Simulation summary

Task: estimate the HISS result for Cl₆CsV (R3̄m).
Answer: calculated smallest direct gap 2.490 eV, shear modulus (Hill average) 1.91 GPa, Young's modulus (Hill average) 5.25 GPa, elastic constant C11 12.75 GPa, elastic constant C12 5.53 GPa and elastic constant C13 2.60 GPa

Q: What does HSE12 give for SSe₃SiSn (P2₁/m) (in the unit cell of SnGeSSe₃)?
A: The calculated smallest direct gap is 1.812 eV.

Task: estimate the HSE06+D3 result for C8H6N2S6 (P21/c) (at 0.5 GPa).
Answer: calculated smallest direct gap 1.372 eV

Task: estimate the DFT-PBEsol result for Cs3K2AgSb2 (R-3m) (-2.4% biaxial strain in the (10-10) plane).
Answer: calculated smallest direct gap 1.389 eV

Task: estimate the DD-RSH-CAM result for F₆GeZn (P3̄1c).
Answer: calculated smallest direct gap 11.45 eV

Q: What does DFT-PBEsol give for InGa3Al2N6 (C222) (-3% biaxial strain in the (001) plane)?
A: The calculated smallest direct gap is 1.815 eV.

Task: estimate the TASK result for AgAl₂Cu₃Ga₂Te₈ (C2) (biaxially strained by +0.8% in the (001) plane).
Answer: calculated smallest direct gap 0.840 eV

Task: estimate the DFT-PBEsol result for Cs₂CuKRb₂Sb₂ (R3̄m) (biaxially strained by +1% in the (101̄0) plane).
Answer: calculated smallest direct gap 0.899 eV

Q: What does DFT-HSE06 give for Cd₃Hg₂S₆Zn (P3m1)?
A: The calculated smallest direct gap is 1.294 eV.

Q: What does rVV10 give for C4H6O2 (P21/c) (at 6 GPa)?
A: The calculated smallest direct gap is 4.583 eV.

Task: estimate the DFT (LDA) result for CsLaO₆Si₂ (P4/mmm).
Answer: calculated smallest direct gap 1.417 eV

Task: estimate the optB88-vdW result for Br₅ClRb₂Ti (I4mm) (in the unit cell of Rb₂ZrClBr₅).
Answer: calculated smallest direct gap 1.447 eV